HSE06 predicts that MgSrSbCl (R3̄m, no. 166) (carriers: holes) has a HSE06 mh* in the lightest direction without SOC of 0.64 mₑ, an assured hole density-of-states effective mass (HSE06, without SOC) of 2.56 mₑ, a valence-band Nv*K* (HSE06 hybrid functional, w/o SOC) of 4.3, an assured hole Fermi surface complexity factor (HSE06, without SOC) of 4.3 and a minimum vertical VB1–VB2 splitting near the valence band edge (HSE06, no SOC) of 0.00 eV.